Simulation summary

| formula | functional | remark | result |
|---|---|---|---|
| the (11-25)[1-100] symmetric tilt grain boundary in hcp Ti | PBEsol + Landauer transport | the same calculation in r2SCAN missed its lab check; a lower structure may exist; may depend on the cell's size; its magnetic state is unsure | spin-up RA product 7.04 fΩ m²; spin-down specific resistance 7.04 fΩ m² |
| substitutional Bi on the Sn site in freestanding 1T-SnSe<sub>2</sub> monolayer | dielectric-dependent range-separated hybrid r2SCAN | - | maximum stable defect charge q<sub>max</sub> 1 e; most negative thermodynamically stable charge -1 e |